Simulation summary

clean Si(100)-p(2×2) surface with asymmetric dimers, Si atom (in ClSi; bonded to Cl, and to 3 Si of the surface) of reacted SiCl2 (split into ClSi (on Si) and Cl (on Si)), θ = 0.85 nm⁻² | PBEsol ΔSCF on r²SCAN+rVV10 geometries (remark: its lab check passed, but had no case like this; other products may be lower) | binding energy Eb of the silicon 2p3/2 level with respect to the vacuum level of the surface without adsorbates (calibrated to one measured line): 105.53 eV | XPS chemical shift of Si 2p3/2 from the substrate component: 1.19 eV
CuAu-ordered Ga0.5Al0.5As (P-4m2, #115), Ru_i defect, alloy with an ordered atomic arrangement | r2SCAN | r_min(Ru–Al), charge state q = +2: 2.59 Å | r_min(Ru–Ga), charge state q = +1: 2.56 Å | r_min(Ru–Ga), charge state q = 0: 2.53 Å | r_min(Ru–Ga), charge state q = -2: 2.43 Å
bare Cu(111), reaction Ti(NMe2)4 → Ti(NMe2)3* + NMe2* (Ti(NMe2)4 = tetrakis(dimethylamido)titanium), 0.88 nm² cell | r²SCAN+rVV10 (remark: this method missed its lab check on barriers; crowded by its periodic images) | activation barrier from the adsorbed state: 0.68 eV | transition-state energy referenced to the reactants at infinite separation: -0.85 eV
organosilicate glass (SiCOH) with two methyl groups to three Si (modelled as Si27C18O45H54), reaction Si-CH3 + H2O → Si-OH + CH4 of one molecule with one Si-CH3 bond, at one 1.84 Å bond picked as typical, with the attacked Si bonded to 3 O and 1 C, and the leaving C to 3 H and 1 Si at angles of 109°, 110° and 113° to the bond | r²SCAN+rVV10 (remark: not checked against measurements; the glass is a bond-switching model) | pre-reactive complex energy relative to the separated reactants (free molecule and empty glass): -0.43 eV